Calculated properties

an O vacancy holding one H in amorphous In-Ga-Sn oxide (In:Ga:Sn = 4:1:1), Fermi level at the conduction band minimum, against ½O2 and ½H2 by HSE06 (remark: a learned potential made the glass; not checked against measurements) => formation energy spread (1σ) over sites at charge +1 0.37 eV
H_i defect in amorphous Ga-Sn-Zn oxide, cation ratio Ga:Sn:Zn = 1:2:4, Fermi level at the conduction band minimum, against ½H2 by HSE06 (relaxed in HSE06) (remark: a learned potential made the glass; not checked against measurements) => formation energy spread (1σ) over sites at charge +1 0.21 eV, formation energy spread (1σ) over sites at charge -1 0.37 eV, σ(E_form) over sites (q = -1, hydride only at q = -1) 0.31 eV
interstitial H in amorphous In-Al-Zn oxide (In:Al:Zn = 3:1:2), Fermi level at the conduction band minimum, against ½H2 by r²SCAN (remark: a learned potential made the glass; not checked against measurements; some of its traps are shallow in r2SCAN, and may ionise in a larger cell) => formation energy spread (1σ) over sites at charge -1 0.33 eV
amorphous In2O3 containing an Cl_i defect, Fermi level at the conduction band minimum, against ½Cl2 by r²SCAN (remark: a learned potential made the glass; not checked against measurements) => formation energy spread (1σ) over sites at charge -1 0.39 eV
O-site vacancy in 9:1 In:Sn amorphous oxide (cation atomic ratio), Fermi level at the conduction band minimum, against ½O2 by HISS (remark: a learned potential made the glass; not checked against measurements) => formation energy spread (1σ) over sites at charge +2 0.68 eV
oxygen vacancy in amorphous In–Sn–Zn–O (In:Sn:Zn = 1:1:1), Fermi level at the conduction band minimum, against ½O2 by HSE06 (remark: a learned potential made the glass; not checked against measurements; some of its traps are shallow in r2SCAN, and may ionise in a larger cell) => formation energy spread (1σ) over sites at charge 0 0.39 eV
amorphous gallium zinc oxide (1:1 Ga:Zn) with one O replaced by F, Fermi level at the conduction band minimum, against ½F2 and ½O2 by HISS (remark: a learned potential made the glass; not checked against measurements) => formation energy spread (1σ) over sites at charge +1 0.35 eV
hydrogen interstitial defect in a-Ga-Sn-O, Ga/Sn = 1/1, Fermi level at the conduction band minimum, against ½H2 by HISS (remark: a learned potential made the glass; not checked against measurements) => formation energy spread (1σ) over sites at charge +1 0.20 eV, σ(E_form) over sites (q = -1, hydride only at q = -1) 0.36 eV
hydrogen interstitial defect in a-In-Zn-O, In/Zn = 1/5, Fermi level at the conduction band minimum, against ½H2 by HSE06 (remark: a learned potential made the glass; not checked against measurements; some of its traps are shallow in r2SCAN, and may ionise in a larger cell) => formation energy spread (1σ) over sites at charge -1 0.35 eV
H_O in a-InScO (In:Sc = 5:1), Fermi level at the conduction band minimum, against ½O2 and ½H2 by HSE06 (remark: a learned potential made the glass; not checked against measurements) => formation energy spread (1σ) over sites at charge +1 0.25 eV
interstitial H in amorphous In-Ga-Zn oxide (In:Ga:Zn = 5:1:6), Fermi level at the conduction band minimum, against ½H2 by DD-PBE0 (remark: a learned potential made the glass; not checked against measurements) => formation energy spread (1σ) over sites at charge +1 0.20 eV
H_i defect in amorphous In-W-Zn oxide, cation ratio In:W:Zn = 3:1:2, Fermi level at the conduction band minimum, against ½H2 by DD-PBE0 (remark: a learned potential made the glass; not checked against measurements; single trapped electrons weren't searched, and may be lower in hybrids) => formation energy spread (1σ) over sites at charge +1 0.20 eV, formation energy spread (1σ) over sites at charge -1 0.49 eV, σ(E_form) over sites (q = -1, hydride only at q = -1) 0.40 eV
H_O in a-InMgO (In:Mg = 5:1), Fermi level at the conduction band minimum, against ½O2 and ½H2 by HSE06 (relaxed in HSE06) (remark: a learned potential made the glass; not checked against measurements; only 6 of 12 sites gave a value; some of its traps are shallow in r2SCAN, and may ionise in a larger cell) => formation energy spread (1σ) over sites at charge -1 0.82 eV
an O vacancy in amorphous In-Sb oxide (In:Sb = 5:1), Fermi level at the conduction band minimum, against ½O2 by HSE06 (relaxed in HSE06) (remark: a learned potential made the glass; not checked against measurements; some of its traps are shallow in r2SCAN, and may ionise in a larger cell; at some sites another trap is over 1 eV lower) => formation energy spread (1σ) over sites at charge 0 0.47 eV
oxygen interstitial defect in a-In-Zn-O, In/Zn = 2/1, Fermi level at the conduction band minimum, against ½O2 by DD-PBE0 (remark: a learned potential made the glass; not checked against measurements, and a related check on crystals missed) => formation energy spread (1σ) over sites at charge -2 0.28 eV
amorphous indium zinc oxide (1:2 In:Zn) with one O replaced by F, Fermi level at the conduction band minimum, against ½F2 and ½O2 by HISS (remark: a learned potential made the glass; not checked against measurements; some sites trap no further electrons) => formation energy spread (1σ) over sites at charge +1 0.35 eV
Cl on O's site in amorphous In-Ga oxide (In:Ga = 3:1), Fermi level at the conduction band minimum, against ½Cl2 and ½O2 by HSE06 (relaxed in HSE06) (remark: a learned potential made the glass; not checked against measurements; some sites trap no further electrons) => formation energy spread (1σ) over sites at charge +1 0.30 eV
hydrogen interstitial defect in a-In-Ti-O, In/Ti = 5/1, Fermi level at the conduction band minimum, against ½H2 by HSE06 (relaxed in HSE06) (remark: a learned potential made the glass; not checked against measurements; single trapped electrons weren't searched, and may be lower in hybrids) => formation energy spread (1σ) over sites at charge +1 0.30 eV, σ(E_form) over sites (q = -1, hydride only at q = -1) 0.29 eV
amorphous indium gallium oxide (1:1 In:Ga) with one O replaced by Cl, Fermi level at the conduction band minimum, against ½Cl2 and ½O2 by DD-PBE0 (remark: a learned potential made the glass; not checked against measurements) => formation energy spread (1σ) over sites at charge +1 0.36 eV